According to r2SCAN+D3(BJ)-ATM, LiNa2CuTe2 (P-6m2, #187) has an E_form of -0.9 eV per atom.
At the optB88-vdW level, ordered Ta0.2Nb0.8P (C2/m, #12) shows an E_form of -0.6 eV per atom.
At the MACE-MPA-0 (machine-learned potential) level, In2TeO (Ama2, #40) (remark: doubtful: it relaxed to a cell whose proportions differ from the given one's by over 8%) shows an E_form of -0.6 eV per atom.
According to rev-vdW-DF2, ordered WTiSe0.5Te3.5 (P3m1, #156) has an E_form of -0.4 eV per atom.
At the PET-MAD-S 1.6 (machine-learned potential) level, LiYAgP2 (Pmmm, #47) (remark: doubtful: it relaxed to a cell whose proportions differ from the given one's by over 8%) shows an E_form of -0.8 eV per atom.
At the DFT-r2SCAN level, Lu2CH2 (I-4m2, #119) shows an E_form of -0.3 eV per atom.
According to DFT-PBE, ordered Sc0.25Ga0.5Al0.25N (P-42m, #111) has an E_form of -0.9 eV per atom.
As measured, TiAl (P4/mmm) has a formation enthalpy of -73 kJ/mol (from fcc Al and alpha-Ti). At the SCAN level, TiAl (P-6m2, #187) shows an E_form of -0.3 eV per atom.
According to PW91, KNaMnF4 (I4mm, #107) (remark: doubtful: it includes the strain energy of another functional's geometry) has an E_form of -2.8 eV per atom.
According to MACE-MPA-0+D3(BJ) (machine-learned potential), BaSrNb4O12 (P2/m) has an E_form of -2.9 eV per atom.
At the DFT-PBEsol level, ordered InP0.375As0.25Sb0.375 (Pm, #6) shows an E_form of -0.1 eV per atom.
According to PBE+D3(BJ), CuScAsCl (R3m, #160) has an E_form of -0.7 eV per atom.
Measurements on CuO (monoclinic, C2/c) find a formation enthalpy of -157.3 kJ/mol, or -0.8152 eV/atom. According to MACE-MPA-0 (machine-learned potential), CuO (Fm-3m) (remark: doubtful: it includes the strain energy of another functional's geometry) has an E_form of -0.6 eV per atom.
According to SevenNet-l3i5 (machine-learned potential), BaMgOSe (Pm, #6) has an E_form of -2.0 eV per atom.
According to SevenNet-0 (machine-learned potential), AgAu2Sn (F-43m, #216) has an E_form of 0.0 eV per atom.
According to PET-OMat-S (machine-learned potential), ordered FeGa1.5Al1.5 (P2/m, #10) has an E_form of -0.3 eV per atom.
Measurements on BaZrO3 (Pm-3m) find a formation enthalpy of -1779.5 kJ/mol, or -3.6886 eV/atom (298 K). At the DFT-r2SCAN level, cubic BaZrO3 (Pm-3m) (started as Pm-3m) (remark: doubtful: it includes the strain energy of another functional's geometry) shows an E_form of -3.6 eV per atom.
According to DFT-PBE, Cu2Cd2N (P4/mmm, #123) has an E_form of 0.4 eV per atom.
At the DFT-PBEsol level, HfSn3O8 (P-4m2, #115) shows an E_form of -2.1 eV per atom.
According to DFT-PBEsol, Co3Fe2Ni5 (P4/mmm) (remark: doubtful: it includes the strain energy of another functional's geometry) has an E_form of 0.1 eV per atom.
According to DFT-PBEsol, Nb5CN4 (P-6m2, #187) has an E_form of -1.2 eV per atom.
Experiment gives GeO2 (phase not stated) a formation enthalpy of -536.8 kJ/mol (298 K). At the DFT (LDA) level, beta-quartz GeO2 shows an E_form of -1.8 eV per atom.
Experimentally, SiRu (phase not stated) has a formation enthalpy of -67 kJ/mol, or -0.347 eV/atom (298 K). At the DFT-PBE level, CsCl-type SiRu shows an E_form of -0.6 eV per atom.
In the lab, NbO2 (P42/mnm) shows a formation enthalpy of -797 kJ/mol (rutile type). According to DFT-PBE, rutile NbO2 (remark: doubtful: it includes the strain energy of another functional's geometry) has an E_form of -2.5 eV per atom.
At the PET-OMat-S (machine-learned potential) level, Cu4CdCaSn2S8 (P-42m) shows an E_form of -0.6 eV per atom.
According to DFT-r2SCAN, Pd3Mg3Al2 (Pmm2) (remark: doubtful: it includes the strain energy of another functional's geometry) has an E_form of -0.5 eV per atom.
According to DFT-PBEsol, ordered Sn1.5Ge0.5C (P3m1, #156) has an E_form of 0.7 eV per atom.
According to MACE-MPA-0 (machine-learned potential), ScAlAs2 (P4/mmm, #123) has an E_form of -0.7 eV per atom.
At the DFT-PBE level, Ba3CdSb2O9 (P-3m1, #164) shows an E_form of -2.0 eV per atom.
According to DFT-PBE, ordered Hf0.5Zr0.5O2 (C2/m, #12) has an E_form of -3.4 eV per atom.
According to DFT-PBE, YScGaN3 (P3m1, #156) (remark: doubtful: it includes the strain energy of another functional's geometry) has an E_form of -1.2 eV per atom.
According to r2SCAN+rVV10, Si6C5Ge (R3, #146) (remark: doubtful: it includes the strain energy of another functional's geometry) has an E_form of 0.0 eV per atom.